[PET-OMat-S (machine-learned potential)] MnFePdNi [Pmm2, no. 25]: compression modulus = 145 GPa
[PET-MAD-S 1.6 (machine-learned potential)] ScAl3N4 [Pm-3m]: compression modulus = 242 GPa